| compound | space group | system | method | remark | result |
|---|---|---|---|---|---|
| Na2CuSbS3 | P21/c | - | r2SCAN | - | average phonon frequency of the Na atoms 137 cm⁻¹; average phonon frequency of the Cu atoms 115 cm⁻¹; average phonon frequency of the Sb atoms 127 cm⁻¹; average phonon frequency of the S atoms 216 cm⁻¹ |
| CaCu3Ga2Sb2O12 | #201 | at 300 K | r2SCAN | - | 50% quantile of the κL-weighted phonon frequency distribution 77 cm⁻¹; 90% quantile of the κL-weighted phonon frequency distribution 174 cm⁻¹ |
| MgAl10O16 | #160 | at 600 K | r2SCAN | - | median mean free path of heat carriers 38 nm; median phonon group velocity (heat-carrying modes) 5.7 km s⁻¹; median phonon lifetime (heat-carrying modes) 5.3 ps |
| Ca3GeSe4 | Pmm2 | at 300 K | r²SCAN+rVV10 | - | cutoff frequency for 50% of the phonon heat transport in 100 nm grains 93 cm⁻¹; cutoff frequency for 90% of the phonon heat transport in 100 nm grains 187 cm⁻¹ |
| In6IrO12 | #148 | at 600 K | r2SCAN | - | percentage ratio of third-order to harmonic forces under classical thermal sampling 21; 100 × τ_4ph⁻¹/τ_total⁻¹ for heat-carrying modes 27; coherences' conductivity κC as a percentage of total lattice thermal conductivity 35 |
| Na3B7O12 | #2 | - | r2SCAN | without LO-TO splitting | highest phonon wavenumber at q = 0 (without LO–TO splitting) 1496 cm⁻¹ |
| Mg4TeSe2S | P-4m2 | at 600 K | r²SCAN+rVV10 | - | a-axis lattice thermal conductivity 5.0 W/(m·K); κL,b 5.0 W/(m·K); lattice thermal conductivity along the c axis 2.9 W/(m·K) |
| Cs3Mo2Cl9 | P63/mmc | at 300 K | r²SCAN+U+rVV10 | - | lattice heat conductivity 0.58 W/(m·K); isotopically pure κph 0.59 W/(m·K); κph with boundary scattering for 100 nm grains 0.49 W/(m·K); thermal diffusivity of the lattice 0.43 mm²/s; CV per unit volume 1.34 MJ/(m³ K); heat-capacity-weighted anharmonic phonon linewidth as a percentage of frequency 5.0 |
| Ni7Zn6Ge2 | #227 | - | r2SCAN | - | per-axis rms displacement of Ni atoms from equilibrium at 298 K 0.087 Å; per-axis rms displacement of Zn atoms from equilibrium at 298 K 0.084 Å; per-axis rms displacement of Ge atoms from equilibrium at 298 K 0.083 Å |
| chalcopyrite MgSiP2 | I-42d | - | r2SCAN | - | per-axis rms displacement of Mg atoms from equilibrium at 298 K 0.106 Å; per-axis rms displacement of Si atoms from equilibrium at 298 K 0.082 Å; per-axis rms displacement of P atoms from equilibrium at 298 K 0.088 Å |
| 2H-WS2 | P63/mmc | at 300 K | r²SCAN+rVV10 | - | intragrain lattice thermal conductivity along a for a grain size of 100 nm 47 W/(m·K); single-grain lattice thermal conductivity κl (b axis, 100 nm grain) 47 W/(m·K); lattice thermal conductivity along the c axis within a single 100 nm grain 0.81 W/(m·K) |
| SrNi2S4 | #11 | holes | r²SCAN + spin-orbit coupling | The undoped crystal's own electrons and holes change the coefficient by 10 μV/K or more up to 10¹⁹ per cm³ at 600 K and up to 10²⁰ at 900 K, and the second set's often at heavier doping and lower temperature too. Those values, of which some even have their sign reversed, hang on the gap, and on giving electrons and holes the same relaxation time. r2SCAN usually makes a gap too narrow | 300 K Seebeck coefficient when doped to 1e+18 carriers per cubic centimeter 719 μV K⁻¹; 300 K Seebeck coefficient when doped to 1e+19 carriers per cubic centimeter 521 μV K⁻¹; 300 K Seebeck coefficient when doped to 1e+20 carriers per cubic centimeter 327 μV K⁻¹; 300 K Seebeck coefficient when doped to 1e+21 carriers per cubic centimeter 150 μV K⁻¹ |